Simulation summary

Calculations on AgAu2Zn6 in C2/m with r²SCAN yield a theoretical energy gap of 0.00 eV.

Calculations on ZnGeSe2 in R3m with r2SCAN+rVV10 yield a compression modulus of 48 GPa.

With r²SCAN, we obtain for Cu6Zn5Ge in P2/m a number of electrons in occupied 4p states per Ge atom of 3.7 and a normalized first moment of the occupied Ge 4p projected density of states about EF of -4.44 eV.

Calculations on BaPtBr5 in C2/c with r2SCAN+rVV10 yield a nearest-neighbour Pt–Br distance of 2.46 Å and a nearest-neighbour Ba–Br distance of 3.26 Å.